First-principles data

Q: What does PET-OMAD-S (machine-learned potential) give for CuGeSbTe (space group R3m)?
A: The lowest optical-branch frequency at the BZ center (negative for an imaginary mode) is 35.13 cm^-1.

Q: What does SG4 give for In₄As₂PSb (space group I4̄) (+2% biaxial strain parallel to (001))?
A: The lowest optical-branch frequency at the BZ center (negative for an imaginary mode) is 46.22 cm^-1.

Q: What does r2SCAN give for wurtzite MgSe (space group P6₃mc) (+0.75% biaxial strain parallel to (112̄0))?
A: The lowest optical-branch frequency at the BZ center (negative for an imaginary mode) is 59.96 cm^-1, the relative permittivity εr (electronic contribution, averaged over directions) is 4.234 and the polarization-averaged long-wavelength refractive index is 2.058.
In experiments on unstrained MgSe (phase not stated), the refractive index is 2.44 (at 589 nm). In experiments on unstrained MgSe (rock-salt, Fm-3m), the electronic permittivity is 5.95.

Task: estimate the vdW-DF2 result for Ar (space group Pm-3n) (remark: doubtful: the pseudopotential, basis or grid may have caused an error).
Answer: lowest optical-branch frequency at the BZ center (negative for an imaginary mode) -67.53 cm^-1

Task: estimate the PBEsol result for ZrIrIn₅ (space group P4/mmm).
Answer: lowest optical-branch frequency at the BZ center (negative for an imaginary mode) 76.02 cm^-1, phonon-limited in-plane resistivity ρab at 300 K 23.05 micro-ohm cm, c-axis resistivity due to electron-phonon scattering at 300 K 46.52 micro-ohm cm, electron-phonon coupling parameter 0.611 and 300 K electron mean free path 5.731 nm

Q: What does PET-MAD-S 1.6 (machine-learned potential) give for TiRh₃ (space group Pm3̄m)?
A: The lowest optical-branch frequency at the BZ center (negative for an imaginary mode) is 169.7 cm^-1.

Task: estimate the PBEsol result for SrCuGe3 (space group I4mm).
Answer: lowest optical-branch frequency at the BZ center (negative for an imaginary mode) 95.30 cm^-1

Task: estimate the HSE06 result for Li₂ZnSiS₂Te₂ (space group C2).
Answer: lowest optical-branch frequency at the BZ center (negative for an imaginary mode) 72.07 cm^-1

Task: estimate the PBEsol result for FeIrNi (space group I4mm).
Answer: lowest optical-branch frequency at the BZ center (negative for an imaginary mode) 148.5 cm^-1

Q: What does HISS give for Ba2SeH2 (space group I4/mmm) (-0.5% biaxial strain in the (100) plane)?
A: The lowest optical-branch frequency at the BZ center (negative for an imaginary mode) is 74.36 cm^-1.

Q: What does r2SCAN give for ReNi₅ (space group Cmmm)?
A: The lowest optical-branch frequency at the BZ center (negative for an imaginary mode) is 154.9 cm^-1.

Q: What does HSE06 give for HfRhNiCu (space group Pmmm)?
A: The lowest optical-branch frequency at the BZ center (negative for an imaginary mode) is 124.3 cm^-1.

Task: estimate the PET-OMAD-S (machine-learned potential) result for Ag₂ZnAsS₄ (space group I4̄2m).
Answer: lowest optical-branch frequency at the BZ center (negative for an imaginary mode) 47.80 cm^-1

Task: estimate the PBEsol result for Ti₄C₃N (space group P4/mmm).
Answer: lowest optical-branch frequency at the BZ center (negative for an imaginary mode) 208.2 cm^-1, phonon-limited in-plane resistivity ρab at 300 K 15.74 micro-ohm cm, c-axis resistivity due to electron-phonon scattering at 300 K 13.90 micro-ohm cm, electron-phonon coupling parameter 0.361 and 300 K electron mean free path 9.746 nm

Q: What does LDA give for P₂Te₅ (space group Fdd2)?
A: The lowest optical-branch frequency at the BZ center (negative for an imaginary mode) is -31.78 cm^-1.

Task: estimate the PBEsol result for Ba₃Ta₂O₈ (space group R3̄m).
Answer: lowest optical-branch frequency at the BZ center (negative for an imaginary mode) -61.27 cm^-1, relative permittivity εr (electronic contribution, averaged over directions) 3.777, polarization-averaged long-wavelength refractive index 1.943 and optical anisotropy Δn (ne − no) 0.035